Simulation summary

Within DFT (LDA), ordered Si₀.₅Ge₀.₅ (P6₃/mmc) is found to have a volume of 17 Å^3/atom.
Within DFT-PBE, TlCaCl3 (Pm-3m) (on the lattice of CsCaCl3) is found to have a Poisson's ratio from the Hill-averaged bulk and shear moduli of 0.274, a polycrystalline longitudinal sound velocity of 3.146 km s⁻¹, a transverse sound velocity v_t of the polycrystalline aggregate of 1.754 km s⁻¹ and a Debye temperature from elastic constants of 181.5 K.
Within DFT (r2SCAN), nickel hydride (NiH) (Fm3̄m) is found to have a volume of 6 Å^3/atom.
TlNbCGe (R3m) was studied in DFT (LDA), where its near-Fermi-level density of states (DOS, window half-width ≈ 0.2 eV) equals 0.410 states/eV per atom and its mean magnitude of the group velocity on the Fermi surface equals 5.761 10⁵ m/s.